Calculated properties

We ran r2SCAN meta-GGA on Mo-site Nb adjacent to S-site O (Nb_Mo–O_S) in molybdenite (molybdenum disulphide) [No. 194] (2H structure, lattice parameters fixed at measured values, net charge -1) (remark: such values missed their lab check, which had only other elements) and found that its initial-state EB(defective) − EB(pristine) for S 2p, averaged over 2 atoms 4.0 Å from the defect center is -0.39 eV and its initial-state EB(defective) − EB(pristine) for Mo 3d, averaged over 2 atoms 4.1 Å from the defect center is -0.48 eV.